DFT results

Calculations on Pd2Si (P-62m) (at stoichiometry) with PBEsol + transition-state theory with r²SCAN vibrations (remark: the same calculation in r2SCAN missed its lab check on diffusion in compounds; the vibrations may not be converged with the k-points; the crystal distorts easily, so it may depend on the cell; may be far off, as the crystal is nearly unstable; a lower path may exist) yield a log10 of the mass-transport (not tracer) diffusion coefficient of Pd in cm²/s at 100 °C in the basal plane of -20.3, a log10 of the mass-transport (not tracer) diffusion coefficient of Pd in cm²/s at 300 °C in the basal plane of -15.4 and a log10 of the mass-transport (not tracer) diffusion coefficient of Pd in cm²/s at 400 °C in the basal plane of -14.0.